Computed values

CrCdO6I in P312, (11-20) surface, 10.2 Å film / r2SCAN meta-GGA (remark: not the ground state) / ionization energy 6.18 eV